DFT results

| crystal | space group | system | method | remark | result |
|---|---|---|---|---|---|
| wurtzite AlN | P63mc, #186 | As substitutional on N, electrically neutral, 1x10^20 defects/cc | PBEsol (partly with r²SCAN force constants) + T-matrix and Boltzmann transport | the same calculation in r2SCAN missed its lab check | average phonon-defect relaxation rate 1/τ at 2 THz, force-constant change only 0.43 ns⁻¹; average phonon-defect relaxation rate 1/τ at 3 THz, force-constant change only 2.9 ns⁻¹; average phonon-defect relaxation rate 1/τ at 4 THz, force-constant change only 16 ns⁻¹; average phonon-defect relaxation rate 1/τ at 6 THz, force-constant change only 150 ns⁻¹; average phonon-defect relaxation rate 1/τ at 8 THz, force-constant change only 110 ns⁻¹; average phonon-defect relaxation rate 1/τ at 12 THz, force-constant change only 76 ns⁻¹ |
| zinc indium gallium oxide ZnInGaO4 | R3m, #160 | Cr substitutional on Ga, ordered cell, 1 × 10²⁰ defects per cm³, each with charge +1 and 2 unpaired electrons, no phonon scattering by free carriers | HSE06 (partly with r²SCAN force constants) + T-matrix and Boltzmann transport | the same calculation in r2SCAN missed its lab check on dopants that give free carriers; the defect's scattering is probably a little low; leaves out scattering by the defect's spin or reorientation; the real, disordered material conducts heat much less well | average phonon-defect relaxation rate 1/τ at 0.5 THz, force-constant change only 0.0049 ns⁻¹; average phonon-defect relaxation rate 1/τ at 1 THz, force-constant change only 0.064 ns⁻¹; average phonon-defect relaxation rate 1/τ at 1.5 THz, force-constant change only 0.29 ns⁻¹; average phonon-defect relaxation rate 1/τ at 2 THz, force-constant change only 1.1 ns⁻¹; average phonon-defect relaxation rate 1/τ at 3 THz, force-constant change only 19 ns⁻¹; average phonon-defect relaxation rate 1/τ at 4 THz, force-constant change only 15 ns⁻¹ |
| cubic BN | - | C in an interstitial position, 1 × 10²⁰ cm⁻³ defects in the +1 charge state, 1 unpaired electron each, excluding scattering by free carriers | HSE06 (partly with r²SCAN force constants) + T-matrix and Boltzmann transport | the same calculation in r2SCAN missed its lab check on dopants that give free carriers; the defect's scattering is probably a little low; leaves out scattering by the defect's spin or reorientation; from a small supercell, whose images affect the defect strongly | average phonon-defect relaxation rate 1/τ at 3 THz, force-constant change only 0.31 ns⁻¹; average phonon-defect relaxation rate 1/τ at 4 THz, force-constant change only 1.1 ns⁻¹; average phonon-defect relaxation rate 1/τ at 6 THz, force-constant change only 8.0 ns⁻¹; average phonon-defect relaxation rate 1/τ at 8 THz, force-constant change only 44 ns⁻¹; average phonon-defect relaxation rate 1/τ at 12 THz, force-constant change only 180 ns⁻¹; average phonon-defect relaxation rate 1/τ at 16 THz, force-constant change only 110 ns⁻¹ |
| zinc-blende AlAs | F-43m, #216 | Hf substitutional on Al, [defect] = 1×10²⁰ cm⁻³, q = +1, ignoring scattering from mobile carriers | r²SCAN + T-matrix and Boltzmann transport | this method missed its lab check on dopants that give free carriers; the defect's scattering is probably a little low | average phonon-defect relaxation rate 1/τ at 0.5 THz, force-constant change only 0.029 ns⁻¹; average phonon-defect relaxation rate 1/τ at 1 THz, force-constant change only 0.52 ns⁻¹; average phonon-defect relaxation rate 1/τ at 1.5 THz, force-constant change only 3.4 ns⁻¹; average phonon-defect relaxation rate 1/τ at 2 THz, force-constant change only 16 ns⁻¹; average phonon-defect relaxation rate 1/τ at 3 THz, force-constant change only 56 ns⁻¹; average phonon-defect relaxation rate 1/τ at 4 THz, force-constant change only 37 ns⁻¹ |
| periclase (MgO) | - | N substitutional on O, q = +1, S = 2/2, without phonon–carrier scattering, n_def = 1×10²⁰ cm⁻³ | r²SCAN + T-matrix and Boltzmann transport | this method missed its lab check on dopants that give free carriers; the defect's scattering is probably a little low; leaves out scattering by the defect's spin or reorientation | average phonon-defect relaxation rate 1/τ at 2 THz, force-constant change only 2.3 ns⁻¹; average phonon-defect relaxation rate 1/τ at 3 THz, force-constant change only 13 ns⁻¹; average phonon-defect relaxation rate 1/τ at 4 THz, force-constant change only 41 ns⁻¹; average phonon-defect relaxation rate 1/τ at 6 THz, force-constant change only 110 ns⁻¹; average phonon-defect relaxation rate 1/τ at 8 THz, force-constant change only 120 ns⁻¹; average phonon-defect relaxation rate 1/τ at 12 THz, force-constant change only 130 ns⁻¹ |
| cubic GaAs | - | Te substitutional on As, [defect] = 1×10²⁰ cm⁻³, q = +1, ignoring scattering from mobile carriers | r²SCAN + T-matrix and Boltzmann transport | this method missed its lab check on dopants that give free carriers; the defect's scattering is probably a little low | average phonon-defect relaxation rate 1/τ at 0.5 THz, force-constant change only 0.0033 ns⁻¹; average phonon-defect relaxation rate 1/τ at 1 THz, force-constant change only 0.076 ns⁻¹; average phonon-defect relaxation rate 1/τ at 1.5 THz, force-constant change only 0.96 ns⁻¹; average phonon-defect relaxation rate 1/τ at 2 THz, force-constant change only 8.4 ns⁻¹; average phonon-defect relaxation rate 1/τ at 3 THz, force-constant change only 8.3 ns⁻¹; average phonon-defect relaxation rate 1/τ at 4 THz, force-constant change only 1.3 ns⁻¹ |
| bixbyite In2O3 | - | Fe substitutional on In, S6-symmetric In site, charge +2, 3 unpaired electrons, no free-carrier scattering, 1e20 defects/cm³ | r²SCAN + T-matrix and Boltzmann transport | this method missed its lab check on dopants that give free carriers; the defect's scattering is probably a little low; leaves out scattering by the defect's spin or reorientation; the change in the bonds probably reaches beyond the atoms calculated | average phonon-defect relaxation rate 1/τ at 0.5 THz, force-constant change only 0.030 ns⁻¹; average phonon-defect relaxation rate 1/τ at 1 THz, force-constant change only 0.43 ns⁻¹; average phonon-defect relaxation rate 1/τ at 1.5 THz, force-constant change only 2.0 ns⁻¹; average phonon-defect relaxation rate 1/τ at 2 THz, force-constant change only 6.7 ns⁻¹; average phonon-defect relaxation rate 1/τ at 3 THz, force-constant change only 53 ns⁻¹; average phonon-defect relaxation rate 1/τ at 4 THz, force-constant change only 82 ns⁻¹ |
| bromellite (BeO) | - | F substitutional on O, [defect] = 1×10²⁰ cm⁻³, q = +1, ignoring scattering from mobile carriers | r²SCAN + T-matrix and Boltzmann transport | this method missed its lab check on dopants that give free carriers; the defect's scattering is probably a little low | average phonon-defect relaxation rate 1/τ at 3 THz, force-constant change only 0.20 ns⁻¹; average phonon-defect relaxation rate 1/τ at 4 THz, force-constant change only 0.70 ns⁻¹; average phonon-defect relaxation rate 1/τ at 6 THz, force-constant change only 7.5 ns⁻¹; average phonon-defect relaxation rate 1/τ at 8 THz, force-constant change only 47 ns⁻¹; average phonon-defect relaxation rate 1/τ at 12 THz, force-constant change only 53 ns⁻¹; average phonon-defect relaxation rate 1/τ at 16 THz, force-constant change only 43 ns⁻¹ |